DFT results

At the DFT-r2SCAN level, a near-interface Si dangling bond backed by three O, SiO2 on Si0.75Ge0.25(110) strained to Si (4.3 Å into the amorphous SiO2 from interface 2, total charge 0, reaction: Si-Cl + H2O → Si-OH + HCl) (remark: one path at one site in one model; an end point may not be fully relaxed; not checked against measurements) shows a ΔE‡ (forward) of 1.01 eV, a reverse activation energy of 0.53 eV and a reaction energy, ΔE of 0.47 eV.